First-principles data

InReS3 (P-31m, no. 162); r2SCAN+rVV10; largest atomic moment 0.99 μB; magnetisation 0.13 T; size of the spin polarisation at Fermi level 63 %; lead of parallel spins over the best other order 28 meV per magnetic atom
VAu2N (Imm2, no. 44); r2SCAN; largest atomic moment 0.76 μB; magnetisation 0.00 T; size of the spin polarisation at Fermi level 0.00 %; lead of parallel spins over the best other order -43 meV per magnetic atom
MnFe2Pd (P4/mmm, no. 123); r2SCAN; largest atomic moment 4.18 μB; magnetisation 1.63 T; size of the spin polarisation at Fermi level 50 %; lead of parallel spins over the best other order -26 meV per magnetic atom
SrW5Si3 (Pmma, no. 51); r2SCAN (remark: the magnetic order is undecided); largest atomic moment 0.08 μB; magnetisation 0.01 T; size of the spin polarisation at Fermi level 3 %; lead of parallel spins over the best other order 1 meV per magnetic atom
Sc6Ge (C2/m); r2SCAN; largest atomic moment 0.41 μB; magnetisation 0.00 T; size of the spin polarisation at Fermi level 0.00 %; lead of parallel spins over the best other order -14 meV per magnetic atom
SrCoMnN2 (P2/c, no. 13); r2SCAN; largest atomic moment 2.75 μB; magnetisation 0.00 T; size of the spin polarisation at Fermi level 0.00 %; lead of parallel spins over the best other order -194 meV per magnetic atom
ZrTi2Ni3As (Pmm2, no. 25); r2SCAN (remark: the magnetic order is undecided); largest atomic moment 0.61 μB; magnetisation 0.02 T; size of the spin polarisation at Fermi level 2 %; lead of parallel spins over the best other order 4 meV per magnetic atom
Y2Ni2O5 (C2/m, no. 12); r2SCAN+U; largest atomic moment 1.68 μB; magnetisation 0.00 T; lead of parallel spins over the best other order -42 meV per magnetic atom
Ga2TaSe5 (P1, no. 1); r2SCAN+rVV10; largest atomic moment 0.40 μB; magnetisation 0.00 T; lead of parallel spins over the best other order -38 meV per magnetic atom
BaLaCu2O4 (Pmma, no. 51); HSE06; largest atomic moment 0.67 μB; magnetisation 0.00 T; lead of parallel spins over the best other order -191 meV per magnetic atom
Cu12Fe17OsO40 (C2/m, no. 12); r2SCAN; largest atomic moment 3.77 μB; magnetisation 0.06 T; lead of parallel spins over the best other order -204 meV per magnetic atom
Ba2FeRh4B4 (Fmmm, no. 69); r2SCAN; largest atomic moment 2.45 μB; magnetisation 0.00 T; size of the spin polarisation at Fermi level 0.00 %; lead of parallel spins over the best other order -54 meV per magnetic atom
LaNiMn2N3 (P6322, no. 182); r2SCAN; largest atomic moment 2.89 μB; magnetisation 0.00 T; size of the spin polarisation at Fermi level 0.00 %; lead of parallel spins over the best other order -179 meV per magnetic atom
MnIr2O5 (C2/m, no. 12); r2SCAN+U (remark: the magnetic order is undecided); largest atomic moment 4.22 μB; magnetisation 0.11 T; size of the spin polarisation at Fermi level 4 %; lead of parallel spins over the best other order -59 meV per magnetic atom
ZrFeSi (P4/nmm, no. 129); r2SCAN; largest atomic moment 2.58 μB; magnetisation 0.59 T; size of the spin polarisation at Fermi level 9 %; lead of parallel spins over the best other order 17 meV per magnetic atom
SrBiFe3O7 (P21, no. 4); r2SCAN+U; largest atomic moment 3.70 μB; magnetisation 0.00 T; lead of parallel spins over the best other order -168 meV per magnetic atom
Na2GeIrO6 (P21/c); r2SCAN; largest atomic moment 1.01 μB; magnetisation 0.00 T; lead of parallel spins over the best other order -93 meV per magnetic atom
Mn2FeB6 (P63/mmc, no. 194); r2SCAN (remark: the magnetic order is undecided); largest atomic moment 0.50 μB; magnetisation 0.00 T; size of the spin polarisation at Fermi level 0.00 %; lead of parallel spins over the best other order -3 meV per magnetic atom
NiFeHTeO6 (P21, no. 4); r2SCAN+U; largest atomic moment 3.98 μB; magnetisation 0.00 T; lead of parallel spins over the best other order -59 meV per magnetic atom
Zn3MnVN4 (P2, no. 3); r2SCAN; largest atomic moment 3.62 μB; magnetisation 0.00 T; size of the spin polarisation at Fermi level 31 %; lead of parallel spins over the best other order -140 meV per magnetic atom
NiIrO4 (Cmmm, no. 65); r2SCAN; largest atomic moment 1.47 μB; magnetisation 0.00 T; size of the spin polarisation at Fermi level 0.00 %; lead of parallel spins over the best other order -16 meV per magnetic atom
Mn2PtAl (Pmmn); r2SCAN; largest atomic moment 3.72 μB; magnetisation 0.00 T; size of the spin polarisation at Fermi level 0.00 %; lead of parallel spins over the best other order -130 meV per magnetic atom
Mn2FeGe (Cmcm, no. 63); r2SCAN; largest atomic moment 3.18 μB; magnetisation 1.92 T; size of the spin polarisation at Fermi level 14 %; lead of parallel spins over the best other order 18.2 meV per magnetic atom
TiRuO4 (P21/c, no. 14); r2SCAN; largest atomic moment 0.91 μB; magnetisation 0.00 T; size of the spin polarisation at Fermi level 0.00 %